DFT results

compound; space group; system; method; remark; result
NdPt2Al; R-3m; -; PBE; -; formation energy from the elements -1.10 eV atom⁻¹
Ba3Tm2O6; Cmcm, #63; -; HSE06; 4f moments left out; net magnetization 0.00 μB/atom
KCaInSb2; I-4m2, #119; -; r²SCAN+rVV10; -; volume 34.5 Å^3/atom
TlAuBrCl; Ima2, #46; -; r2SCAN; -; "density 7.09 g cm⁻³; formation energy ΔEcp relative to the most competing phases 31 meV/atom; energy of cohesion 2.69 eV atom⁻¹"
Si4BC4S; P3m1; -; HSE06; -; calculated electronic band gap 2.20 eV
CaSn2As2; R-3m, #166; -; r²SCAN+rVV10; -; net magnetization 0.00 μB/atom
ordered Cs0.8Rb0.2Br; R-3m, #166; -; HSE06; -; calculated electronic band gap 5.68 eV
Y3Sc9Ge4; P4mm, #99; -; r2SCAN; -; formation energy from the elements -0.57 eV atom⁻¹
ordered CoGa0.5Al0.5; Fm-3m, #225; -; r2SCAN; -; "largest atomic magnetic moment 0.69 μB; μ_0M_s 0.00 T; Fermi-level spin polarization magnitude 0.0 %; FM stabilisation energy against the most favourable competing order -33 meV per magnetic atom"
Ag3Mn2O8; C2/m, #12; -; r2SCAN; -; net magnetization 0.08 μB/atom
zircon-type titanium orthosilicate; -; nonmagnetic calculation; PBE; -; K0 220 GPa
CuCrS2; R3m; -; PBE; -; "density 4.59 g cm⁻³; formation energy ΔEcp relative to the most competing phases 35 meV/atom; energy of cohesion 3.97 eV atom⁻¹"